Simulation summary

Task: estimate the PBE0-D3(BJ) result for the gas-phase reaction ZrI2 → ZrI + I (remark: a ground state's spin is unsure).
Answer: Zr-I bond length to the leaving ligand in the reactant 2.711 Å, total Wiberg-Mayer bond index to the leaving ligand 1.03, relaxed force constant of the breaking bond 148 N/m, net Bader charge on the leaving group in the reactant -0.62 e and electronic bond dissociation energy without fragment relaxation 398 kJ/mol